According to DD-PBE0 on HSE06 geometries, Al on Ga's site next to Li on Ga's site in β-Ga2O3 [C2/m] (charge -1, spin 1/2, on the Ga site with 4 O at a mean 1.84 Å and the Ga site with 6 O at a mean 2.00 Å, about C1 symmetry, nucleus: Ga with 6 O at 1.92 to 2.09 Å, 2.01 Å from the atom with the most spin) has a ⁶⁹Ga quadrupole coupling constant of 12.9 MHz and a ∫(ρ↑ − ρ↓) dV over the atom's Voronoi cell of -0.007 electrons.
At the PBEsol on HSE06 geometries level, Al on Ga's site next to Zn on Ga's site in wurtzite GaN [P63mc] (charge 0, spin 1/2, about C1 symmetry, nucleus: Ga with 4 N at 1.93 to 1.96 Å, 1.95 Å from the atom with the most spin, the 2nd highest in isotropic coupling's size of 3 such) shows a ⁶⁹Ga quadrupole coupling constant of 10.0 MHz and a ∫(ρ↑ − ρ↓) dV over the atom's Voronoi cell of -0.001 electrons.